Within GGA-PBE, ScYAl2O6 (P4/mmm) is found to have a V/N of 10.0 A^3/atom.
Within DFT-LDA, trigonal ZrSiGe$_{2}$ (P3m1) is found to have a V/N of 24.7 A^3/atom.